DFT results

Formula & Space group & Case & Method & Remark & Result \\
\hline
bare Ag(111) & - & ordered monolayer of the thiol C7H8S (R-SH → RS* + ½ H2, R = benzyl), 4.63 molecules per nm², 2 per cell & r²SCAN+rVV10 on rev-vdW-DF2 geometries & not checked against measurements; without the metal adatoms that real thiolates bind & reaction energy per molecule (from the uncoated surface and the gas, negative if favourable) -1.33 eV \\
regular Si atom (as a self-trapping site) near the interface of SiO2 on Si3N4 & - & 5.4 Å into the amorphous Si3N4 from interface 1, at a site bonded to 4 N & HSE & one site in one model; the glass itself may hold the carrier; the carrier is trapped on other atoms nearby; not converged with the cell's size; this method missed its lab check & transition level above valence band of amorphous Si3N4 (-1/-2) 4.04 eV; transition level below conduction band of amorphous Si3N4 (-1/-2) 0.41 eV; transition level above valence band of amorphous SiO2 (-1/-2) 6.45 eV; transition level below conduction band of amorphous SiO2 (-1/-2) 1.02 eV \\
monoclinic zirconium(IV) oxide & P2$_{1}$/c, #14 & C$_\text{O}$, on the O site with 3 Zr neighbours at a mean 2.09 Å, net spin 1 μB at charge +3 and 2 μB at charge +2 & HSE & it has rearranged away from the named sites; one charge is never the lowest (negative U); the spin is unsure; the carrier changes its orbital on the way; one vibration describes it poorly; from an extrapolated curve; such barriers missed their lab check, and real ones can be far lower & Marcus capture barrier (electron capture at charge +3) 0.03 eV \\
h-boron nitride & P6$_{3}$/mmc, #194 & Al$_\text{B}$–Be$_\text{B}$ center, at the measured lattice, charge 0, spin 1/2, about C1 symmetry, nucleus: N with 2 B at 1.42 Å and 1 Al at 1.77 Å, 2.7 Å from the atom with the most spin & HSE & - & isotropic ¹⁴N hyperfine coupling a 6.97 MHz; axial ¹⁴N hyperfine coupling b (A∥ = a + 2b) 3.18 MHz; quadrupole coupling eQVzz/h of ¹⁴N -1.64 MHz; field-gradient asymmetry η 0.11; net spin on the atom (in its Voronoi cell) 0.052 electrons; net s spin on the atom (in its PAW sphere) 0.003 electrons \\